Calculated properties

Task: estimate the GGA-PBEsol result for rhombohedral HfVCSi (R3m) (pressurized to 20 GPa).
Answer: calculated band gap 0.0 eV

Task: estimate the PET-MAD-S 1.6 (machine-learned potential) result for RbF (P63/mmc).
Answer: lowest optical phonon at the zone centre (negative if imaginary) 63.55 cm⁻¹